First-principles data

* Zn4Si3GeO12 (#2), P = 7.5 GPa: DSH calculated smallest direct gap 6.885 eV
* Sr2Sc2O5 (#123): DD-RSH-CAM calculated smallest direct gap 4.810 eV
* InAl3N4 (R3m): DD-RSH-CAM calculated smallest direct gap 2.980 eV
* C2N2O6Se2 (#15), at the lattice parameters of C2N2O6S2: MN15 calculated smallest direct gap 7.211 eV